First-principles data

formula & space group & functional & electrons' distance to the next band at their edge [eV] & holes' least distance to the next band, among the states near their edge [eV] & hole mass in the lightest direction [mₑ] & hole mass in the heaviest direction [mₑ] & distance from the holes' edge to the other spin's [eV] & holes' distance to the next band at their edge [eV] \\
\hline
RbAlS₃ & Cc, No. 9 & DFT-r2SCAN & 0.31 & 0.25 & 1.83 & 3.05 & 0.00 & 0.43 \\